Calculated properties

At the DFT-r2SCAN level, a (101)-oriented NdMnTi$_2$O$_6$ surface in P4$_2$/nmc shows a surface energy of 1.4 J/m2.